First-principles data

Task: estimate the GGA-PBE result for B2 NiMn (lattice parameters set to NiZn values).
Answer: DOS near EF (about ±0.2 eV) 0.759 states/eV per atom, average electron speed at the Fermi level 3.475 10⁵ m/s, spin polarization P close to the Fermi level -63.46 % and maximum spin magnetic moment on a single atom 3.409 Bohr magnetons

Task: estimate the r2SCAN+rVV10 result for Ag3Sb in Pmm2 (-2% uniaxial strain along [001]).
Answer: DOS near EF (about ±0.2 eV) 0.276 states/eV per atom, average electron speed at the Fermi level 9.566 10⁵ m/s, elastic strain energy 1.112 meV/atom and uniaxial stress (tension positive) -0.823 GPa

Task: estimate the GGA-PBEsol result for Hg₃PAs in #187 (lattice parameters set to Cd₃PAs values).
Answer: DOS near EF (about ±0.2 eV) 0.265 states/eV per atom

Task: estimate the PBE+D3(BJ) result for K₂AgGaH₆ in #225 (at a pressure of 6 GPa).
Answer: DOS near EF (about ±0.2 eV) 0.091 states/eV per atom